Simulation summary

clean Ru(0001), reaction NiCp2 → C10H9Ni* + H* (by C-H scission; NiCp2 = bis(cyclopentadienyl)nickel) at a full inhibitor layer of aniline (bound by aniline → C6H6N* + ½ H2; 1.9 per nm²), in-plane cell area 1.57 nm²; r2SCAN+rVV10; partial charge of the reacting Ru atom at the transition state from Bader analysis 0.10 e; partial charge of the reacting C atom at the transition state from Bader analysis -0.28 e; partial charge of the reacting H atom at the transition state from Bader analysis -0.03 e